DFT results

TASK run on interstitial O near the interface of HfO2/SiO2 on Si(110), 1.1 Å into the amorphous HfO2 from interface 3, the second interface of SiO2 with HfO2, bonded to 3 Hf + 1 O at charge 0, bonded to 2 Hf at charge -2 (remark: one site in one model; one charge is only metastable; the same calculation in HSE06 missed its lab check) finished: transition level above valence band of Si (0/-1) = -1.07 eV
DFT-r2SCAN run on O vacancy with added H and OH near the interface of SiO2 on Si(001) (model 3), 0.4 angstroms inside the SiO2 (amorphous) from interface 1 (remark: one site in one model; one charge is only metastable; a lower structure may be missing; its depth differs with its charge; the same calculation in HSE06 missed its lab check) finished: transition level above valence band of Si (+2/0) = -0.77 eV
TASK run on interstitial O near the interface of Si2N2O on Si(001), 4.4 Å into the amorphous Si2N2O from interface 1, bonded to 2 Si at charge 0, bonded to 3 Si at charge -2 (remark: one site in one model; one charge is only metastable; includes a wider rearrangement of the stack; not converged with the cell's size; the same calculation in HSE06 missed its lab check) finished: transition level above valence band of Si (0/-2) = 1.05 eV
TASK run on N_Si–H complex near the Si(001)/Si3N4 interface, 2.1 Å on the silicon side of interface no. 1 (remark: one site in one model; one charge is only metastable; includes a wider rearrangement of the stack; its depth differs with its charge; the same calculation in HSE06 missed its lab check) finished: transition level above valence band of Si (0/-1) = 1.58 eV, transition level above valence band of Si (-1/-2) = 1.41 eV
DFT-HSE06 run on V_O–Cl complex near the Si(001)/Si4O5N2 interface, 0.3 angstroms inside the Si4O5N2 (amorphous) from interface 1 (remark: one site in one model; the passivant doesn't stay bonded at the defect; its depth differs with its charge; this method missed its lab check) finished: transition level above valence band of Si (0/-1) = 0.90 eV
TASK run on oxygen vacancy (V_O) in the vicinity of the Al2O3/Si(001) interface, depth 1.0 Å in the amorphous Al2O3 from interface 2, the bottom (001) face of Si against Al2O3, site with 2 Al + 1 Si neighbours (remark: one site in one model; one charge is only metastable; a nearby site is lower; a lower state of another sort isn't counted; the same calculation in HSE06 missed its lab check) finished: transition level above valence band of Si (+1/0) = -0.94 eV
DFT-HSE06 run on interstitial H near the interface of ZrO2/SiO2 on Si(001), 1.3 Å into the amorphous SiO2 from interface 1, the upper (001) face of Si against SiO2, bonded to 1 O at charge +1, bonded to 1 Si at charge -1 (remark: one site in one model; its rebonding leaves an atom further out short of a bond; not converged with the cell's size; its depth differs with its charge; this method missed its lab check) finished: transition level above valence band of Si (0/-1) = 0.63 eV, transition level below conduction band of Si (0/-1) = 0.50 eV, transition level above valence band of amorphous SiO2 (0/-1) = 4.49 eV, transition level below conduction band of amorphous SiO2 (0/-1) = 2.98 eV, transition level above valence band of amorphous ZrO2 (0/-1) = 3.72 eV, transition level below conduction band of amorphous ZrO2 (0/-1) = 1.35 eV
TASK run on V_O–F complex near the Si(001)/HfO2 interface, 1.1 Å deep in a-HfO2 from interface 1 (top (001) surface of Si) (remark: one site in one model; includes a wider rearrangement of the stack; the same calculation in HSE06 missed its lab check) finished: transition level above valence band of Si (+1/-1) = 0.98 eV